DFT-HSE06 run on Ca2Pt2CoNiP4 (space group #21) finished: calculated VBM–CBM gap = 0.0 eV
DFT-r2SCAN run on Y2ZnAl (space group #38) finished: DOS near EF (about ±0.2 eV) = 0.900 states/eV per atom, average Fermi velocity = 2.848 10⁵ m/s, ħω_p (directional average) = 3.092 eV, orientation-averaged ρλ product = 19.26 10⁻¹⁶ Ω m², energy relative to the Fm-3m phase = 24.85 meV per atom